Computed values

[r2SCAN] vanadium(IV) carbide (VC) [#225], (110) face, 16.1 Å slab, with a stepped cut in a cell of 4.14 × 5.86 Å (remark: r2SCAN probably overstates the clean faces' magnetism; the slab has begun to turn into another phase): electron work function = 4.18 eV; vs lab value: VC (Fm-3m): work function = 3.85 eV (298 K)
[optB88-vdW//rev-vdW-DF2] the reaction CCHCH2O* + O* → CCHCHO* + OH* on Pt(111) (remark: the same calculation in rev-vdW-DF2 missed its lab check): activation barrier with respect to the separately adsorbed reactants = 1.16 eV
[r²SCAN+rVV10] isolated AlN(110) slab of 10 cation planes built from the B1 (Fm-3m) phase, 2×2 cell, with 2 H2O taken up on each face per 46 Å² cell (remark: this method missed its lab check): surface energy σ (mean of both faces, relative to the crystal and free H2O at 0 K) = 0.48 J/m^2, adsorption energy per H2O relative to the bare film (negative if favorable) = -4.777 eV
[DD-RSH-CAM] zinc blende ZnTe, point defect Nb_Zn: ZPL energy for hole capture by the 0 charge state = 1.57 eV, lattice relaxation energy for hole capture by the 0 charge state = 0.29 eV, avg. phonon energy (h⁺ capture at q = 0) = 15 meV, Huang–Rhys factor (lower bound) for hole capture in the 0 charge state = 19.0, classical activation energy for non-radiative capture of a hole by the defect with charge 0 = 1.39 eV, photoluminescence peak energy for radiative recombination of a valence-band hole with the defect in charge state 0 = 1.28 eV
[HISS + transition-state theory with a kT/h prefactor] near-interface Si dangling bond backed by three Si, SiO2 on Si(001), model 3, 0.8 Å into the Si from interface 2, total charge 0, reaction: Si• + H2O → Si-OH + H (remark: one path at one site in one model; the bonds that change differ from those named; the released atom ends up bonded, not free; the reactants have a lower arrangement; not checked against measurements): log10 of the ZPE-corrected forward rate constant in s⁻¹ at 125 °C = 2.4, log10 of the ZPE-corrected forward rate constant in s⁻¹ at 400 °C = 6.9
[binary-encounter-Bethe (BEB) theory on Hartree-Fock orbitals with an ωB97M-V threshold] gaseous Zn(SiMe3)2, name: bis(trimethylsilyl)zinc (remark: this method missed its lab check): σ_max (total electron-impact ionization) = 27.8 Å²
[HSE06 on r²SCAN geometries] In-Ga-Zn oxide (amorphous, 2:1:2 metal atomic ratio), O atom (bonded to 1 In and 2 Zn; 1.67 Å from the defect) at interstitial H (charge +1; as a hydroxyl; nearest metals Zn at 2.5 Å, Ga at 2.5 Å, Zn at 2.5 Å, In at 2.7 Å and In at 2.7 Å) (remark: such values missed their lab check; a learned potential made the glass; includes a lasting rearrangement of the glass): ¹⁷O quadrupole coupling constant (C_Q) = -2.73 MHz
[PBEsol ΔSCF on r²SCAN+rVV10 geometries] α-cristobalite SiO2(101) with 4.9 single silanols per nm², N atom (in a molecule with no bond to the surface; bonded to H, N and C; accepting an H bond from O, donating an H bond to O) of intact adsorbed MeNHNH2, coverage 0.61 per nm² (remark: not checked against measurements): core-level N 1s binding-energy shift (relative to N bonded to H, N and C in gaseous MeNHNH2) = 0.55 eV
[HSE06 (partly with r²SCAN force constants) + T-matrix and Boltzmann transport] zinc-blende InP [F-43m], interstitial Ni, charge +1, 1 unpaired electron, no free-carrier scattering, 1e20 defects/cm³ (remark: the same calculation in r2SCAN missed its lab check on dopants that give free carriers; the defect's scattering is probably a little low; leaves out scattering by the defect's spin or reorientation; from a small supercell, whose images affect the defect strongly): mean defect-induced phonon scattering rate at 0.5 THz = 0.033 ns⁻¹, mean defect-induced phonon scattering rate at 1 THz = 1.2 ns⁻¹, mean defect-induced phonon scattering rate at 1.5 THz = 51 ns⁻¹, mean defect-induced phonon scattering rate at 2 THz = 51 ns⁻¹, mean defect-induced phonon scattering rate at 3 THz = 48 ns⁻¹
[RPBE//rev-vdW-DF2] Al(CH3CH(CH2)CH3)3Cl adsorbed on Al-terminated Ni2Al3(10-11) (remark: the same calculation in rev-vdW-DF2 missed its lab check): reaction energy to form it from solid aluminum and gaseous CH4, HCl and H2 = 8.10 eV
[r²SCAN ΔSCF] bixbyite indium sesquioxide, (F_i + Hf_In) complex, charge 0, on the In site with 6 O at 2.13 to 2.23 Å, atom: Hf with 6 O at 2.06 to 2.19 Å and 1 F at 2.10 Å, part of the defect (remark: such values missed their lab check, which had only other elements; the frozen core may make Hf's shifts 10 to 20% too large): Hf 4f core-level shift with respect to Hf_In in the +1 charge state = -0.34 eV, initial-state term of ΔE_B(Hf 4f) (reference: Hf on the In site, defect charge +1) = -0.36 eV, Hf 4f XPS shift due to final-state effects (referenced to hafnium substituting for indium in the +1 charge state) = 0.02 eV
[HSE06 on r²SCAN geometries] a-Ga-Zn-O (cation ratio Ga:Zn = 1:2), O atom (bonded to 1 Ga and 2 Zn; to 1 Ga and 3 Zn without the defect; 3.39 Å from the defect) at an O vacancy with one H 3.9 Å away (charge -1; as H on metal; the missing O was bonded to 1 Ga and 3 Zn; the metals nearest to the vacant site are Zn at 1.5 Å, Zn at 1.6 Å, Zn at 1.8 Å, Zn at 2.0 Å and Zn at 3.3 Å) (remark: such values missed their lab check; a learned potential made the glass; metals trap two of the electrons, and in HSE06 such forms are almost never as stable as charge +1): ¹⁷O quadrupole coupling constant (C_Q) = 5.06 MHz
[r²SCAN on HSE06 geometries] 4H-carborundum, (Mg_Si + B_Si) complex, 4H polytype, charge 0, spin 3/2, on the quasi-cubic site of Si and the quasi-cubic site of Si, about C1 symmetry, nucleus: B with 4 C at 1.67 to 1.77 Å, part of the defect, 1.67 Å from the atom with the most spin (remark: the ground state is unsure): Voronoi spin population of the atom = -0.002 electrons
[ωB97X-D3(BJ)] vapor-phase SiHCl insertion into a bond of NiCl2 producing Ni(SiHCl2)Cl (remark: an atom bridges the metal and another atom in the product): d(Ni–Cl) of the broken bond in the product = 3.59 Å, Mayer bond order of the broken Ni-Cl bond in the product = 0.03, new Ni–Si bond length in the product = 2.07 Å, MBO of the newly formed Ni–Si bond in the product = 1.06, new Si–Cl bond length in the product = 2.02 Å, MBO of the newly formed Si–Cl bond in the product = 1.23
[r2SCAN] In-Ga-Zn oxide (amorphous, 3:2:1 metal atomic ratio), In atom (bonded to 4 O; to 5 O without the defect; 2.46 Å from the defect) at an O vacancy (charge +2; the missing O was bonded to 4 In; nearest metals In at 2.3 Å, In at 2.5 Å, In at 2.6 Å, In at 2.9 Å and In at 3.2 Å) (remark: not checked against measurements; a learned potential made the glass; without the cell's charged background, about 0.2 eV higher per unit of positive charge; with the core hole its sign may differ): initial-state In 1s core-level shift (CLS) from the mean In binding energy in the defect-free film = 0.34 eV, In 1s binding energy shift in the initial-state approximation, relative to the same atom without the defect = 0.59 eV
[optB86b-vdW] parallel bilayer of GaSe-type InS in AbbA BccB stacking, sites lettered from the bottom, anions in capitals (remark: not checked against measurements): valence band edge E_v relative to the vacuum above the top surface = -6.283 eV, conduction band minimum relative to the top vacuum level = -4.918 eV
[r²SCAN+rVV10] (0001) LaF3, ligand transfer F* + MoO2Cl2 → Cl* + MoO2FCl, which hands Cl to a top La atom (originally bonded to 9 F), 1.33 nm² cell (remark: this method missed its lab check on barriers; a higher saddle may lie on the way; a lower path may exist; other bonds change too): reverse barrier from the adsorbed products = 0.21 eV
[HSE06 on r²SCAN+rVV10 geometries] polar orthorhombic (Pca21) Hf0.5Zr0.5O2 with Mg on 6.25% of the cation sites and compensating vacancies on 3.12% of the O sites, (001) film at +2% biaxial strain, one quasi-random Hf15Zr15Mg2O62 cell, uniform polarization reversal through the tetragonal structure (remark: not checked against measurements; the tetragonal structure is distorted): switching barrier E_b = 30.2 meV per formula unit
[r2SCAN] β-gallia, point defect Mo_Ga, on the Ga site with 4 O neighbours at a mean 1.84 Å, net spin 0 μB at charge +3 and 1 μB at charge +2, in a metastable form at charge +2: mass-weighted atomic displacement between the relaxed +3 and +2 charge states = 4.01 amu^½ Å, peak atomic displacement for the +3/+2 charge-state pair = 0.30 Å
[PBEsol] tetragonal (P42/nmc) HfO2 with La on 12.5% of the cation sites and compensating vacancies on 3.12% of the O sites, with the dopants filling adjacent cation planes in turn, normal to the polar phase's a axis, stress-free, Hf28La4O62 cell (remark: not checked against measurements; the tetragonal cell is distorted, and is tetragonal only on average): theoretical band gap E_g (counting any defect levels) = 4.09 eV
[r2SCAN] Ru substitution for Si at the (113) TB of C54 TiSi2, substituting for Si 0.5 Å from the boundary plane, one solute atom per 0.72 nm², with a the shortest axis and c the longest (remark: not checked against measurements; the solute relaxes over 1 Å off that site): ΔE_seg from a substitutional site in bulk TiSi2 (negative = attractive) = -1.80 eV
[DD-r²SCAN] wurtzite gallium mononitride [#186], (V_N + S_N) complex, in its lowest form at each charge (remark: the pair may not be bound; not checked against measurements): relaxation volume at charge +2, Fermi level at the top of the valence band = 12.3 Å3, relaxation volume in charge state +2 with the Fermi level at the conduction band minimum = 24.4 Å3, strain derivative of the defect formation energy, dE_f/dε, for biaxial tension in the (001) plane, q = +2, E_F at the VBM = -267 meV/%, minimum ∂E_form/∂ε over orientations, uniaxial tension along [100] with lateral relaxation, charge state +2, Fermi level at E_v = -115 meV/%, strain coefficient of the formation energy (tension positive) for uniaxial loading along [100] with free lateral relaxation, most positive over orientations, charge +2, Fermi level at E_V = -69 meV/%
[HSE06 on r²SCAN geometries] In-Ga-Zn oxide (amorphous, 2:1:3 metal atomic ratio), In atom (bonded to 6 O at 2.08 to 2.41 Å), defect-free, quenched sample 5 (remark: such values missed their lab check, which had only other elements; a learned potential made the glass): nuclear quadrupole interaction constant C_Q(¹¹⁵In) = 189 MHz
[G0W0@ωB97X-D3(BJ)//ωB97X-D3(BJ)] gaseous ReO2(OMe), name: methoxodioxorhenium (remark: not checked against measurements): vertical ionization energy from occupied level 13 (counted from the HOMO, degenerate levels as one) = 28.6 eV, vertical ionization energy from occupied level 14 (counted from the HOMO, degenerate levels as one) = 29.2 eV, vertical ionization energy from occupied level 15 (counted from the HOMO, degenerate levels as one) = 32.3 eV